With LDA, we obtain for the (001) surface plane of Nb2TaC3 [I4/mmm, tetragonal] (13.4 Å film) a WF of 4.02 eV.
With PBEsol, we obtain for the (100) surface plane of ordered W0.5Mo0.5Si2 [C2/m, monoclinic] (7.8 Å film) a WF of 4.52 eV.
Calculations on the (11-20) surface plane of BiPt2Lu2Sb [R3m, rhombohedral] (6.9 Å film) with PBE (remark: doubtful) yield a WF of 3.60 eV.
Calculations on the (010) surface plane of orthorhombic nickel germanide (7.0 Å film) with LDA yield a WF of 4.59 eV.
With PBEsol, we obtain for the (11-20) surface plane of tr3-calcium disilicide (9.5 Å film) a WF of 3.71 eV.
With PBEsol, we obtain for the (001) surface plane of pyrite-type platinum dibismuthide [Pa-3, cubic] (6.7 Å film) a WF of 4.25 eV.
With LDA, we obtain for the (110) surface plane of RhCo [P4/mmm, tetragonal] (3.8 Å film) a WF of 4.92 eV.
With SCAN, we obtain for the (001) surface of TiAl2 [I41/amd] (18.1 Å film) a WF of 4.33 eV.
With r2SCAN, we obtain for the (11-20) surface plane of AlTa [P-6m2, hexagonal] (8.8 Å film) a WF of 3.79 eV.
With LDA, we obtain for the (100) surface plane of Ir2MoZrSi2 [Pmn2_1, orthorhombic] (3.8 Å film) a WF of 4.47 eV.
Calculations on the (11-20) surface plane of delta1-molybdenum mononitride (4.3 Å film) with LDA yield a WF of 4.24 eV. In the lab, MoN (phase not stated) shows a work function of 5.33 eV (capacitor top electrode material).
Calculations on the (100) surface plane of β-tin-type indium(III) antimonide [I-4m2, tetragonal] (14.9 Å film) with PBE yield a WF of 4.32 eV. When InSb (F-43m) is measured, the work function is 4.77 eV (300 K, photoelectric emission).
Calculations on the (10-10) surface plane of ZrHf2C3 [P-3m1, trigonal] (11.3 Å film) with WC yield a WF of 3.54 eV.
Calculations on the (110) surface plane of WGeSi [I4mm, tetragonal] (13.8 Å film) with PBEsol yield a WF of 4.43 eV.
With r2SCAN, we obtain for the (100) surface plane of Ni2CaP2 [I4/mmm, tetragonal] (5.8 Å film) a WF of 3.88 eV.
Calculations on the (100) surface plane of ordered Sc0.6In0.4N [C2/m, monoclinic] (13.8 Å film) with r2SCAN yield a WF of 5.18 eV.
Calculations on the (110) surface of PtAl4 [I4/m] (4.4 Å film) with PBEsol yield a WF of 4.51 eV.
Calculations on the (10-10) surface plane of Sc2CO [R-3m, rhombohedral] (5.6 Å film) with LDA yield a WF of 3.92 eV.
With rev-vdW-DF2, we obtain for the (110) surface plane of tantalum dioxide [I4_1/amd, tetragonal] (7.1 Å film) (remark: doubtful) a WF of 3.96 eV.
Calculations on the (110) surface plane of Heusler Ni2MnSb [Fm-3m, cubic] (4.2 Å film) with RPBE yield a WF of 3.90 eV.
With PBEsol, we obtain for the (010) surface plane of Cu3Ni [C2/m, monoclinic] (5.0 Å film) a WF of 4.46 eV.
With PBE, we obtain for the (110) surface plane of lanthanum hexaboride [Pm-3m, cubic] (11.7 Å film) a WF of 4.96 eV. When the (110) surface of LaB6 (Pm-3m) is measured, the work function is 2.5 eV (single crystal, (110) face).
With PBEsol, we obtain for the (11-20) surface plane of WSiC2 [R3m, rhombohedral] (7.7 Å film) a WF of 4.69 eV.
Calculations on a 2D slab of YCBr with revPBE yield a WF of 4.56 eV.